Simulation summary

Compound; Symmetry; Functional; Remark; Energy of formation [eV/atom]
InZrSeS; R3m, no. 160; DFT (PBEsol); -; -1.09
Sc2ZrIn; Pmm2; DFT (r2SCAN); -; -0.27
Ca2ZnAuN; P4/mmm; DFT (r2SCAN); -; -0.66
TiNbSi; Fmmm, no. 69; DFT (r2SCAN); -; -0.70
CaSnS2; P4/mmm; DFT (r2SCAN); -; -1.43
TlRb2NaCl6; R-3, no. 148; SevenNet-0 (machine-learned potential); -; -1.53
YGe2TaO8; I-4; hybrid DFT (HSE06); doubtful: it includes the strain energy of another functional's geometry; -2.53
ScSrBa2; P4mm, no. 99; DFT (PBEsol); -; 0.22
AgPN2; I-42d, no. 122; BLYP; -; -0.01
NiRu2Mo; P-6m2, no. 187; vdW-DF-cx; -; 0.12
IrV2C; R-3m, no. 166; hybrid DFT (HSE06); doubtful: it includes the strain energy of another functional's geometry; -0.65
Zn4Pt3Rh; P4/mmm, no. 123; DFT-LDA; -; -0.53